| Crystal | Symmetry | Case | Functional | Remark | Result |
|---|---|---|---|---|---|
| initially bare GaAs(110), after adsorbing 2.2 HCl per nm² | - | 1.35 nm² cell | HSE06//r²SCAN+rVV10 | r2SCAN+rVV10 missed its lab check on level shifts | ΔE_vac vs. the unmodified surface (referenced to the potential deep in the slab) 0.67 eV |
| diffusion of the Ru self-interstitial along the coincidence interface of RuAl(110) with O-terminated α-quartz SiO2(0001) | - | coincidence-site match of 10:6 surface cells, θ = 0°, SiO2 strain 1.1%, -1% | r²SCAN | this method missed its lab check; an idealized interface; the defect's lowest form includes an antisite, and might come apart; a path might leave an antisite behind; the host has moments that may be an artifact; not relaxed in its magnetic state; the interface was relaxed in a higher electronic state | ΔE_m ([001]) 2.46 eV; ΔE_m ([1-10]) 2.46 eV; minimum migration barrier over directions, relative to the bulk value 2.39 eV; migration barrier in the easiest direction minus the bulk's, plus the segregation energy -1.91 eV |
| romarchite (SnO) | - | vacancy on the Sn sublattice next to a substitutional Y impurity at the Sn site, charge -1, atom: O with 2 Sn at 2.12 to 2.25 Å, 1 Y at 2.18 Å and 1 O at 2.62 Å, part of the defect | HSE06 ΔSCF on r²SCAN geometries | such values missed their lab check | O 1s core-level shift relative to the perfect crystal -0.82 eV |
| cubic Y2O3 | Ia-3 | Ca on Y's site next to Ca on Y's site, charge -1, spin 1/2, on the Y site with 6 O at a mean 2.28 Å and the Y site with 6 O at a mean 2.28 Å, about C1 symmetry, nucleus: O with 2 Y at 2.29 to 2.32 Å and 2 Ca at 2.49 to 2.63 Å, with the most spin | r²SCAN on HSE06 geometries | this charge is never the stable one | ¹⁷O quadrupolar coupling constant C_Q -13.1 MHz; spin density integrated over the atom's Voronoi cell 0.721 electrons |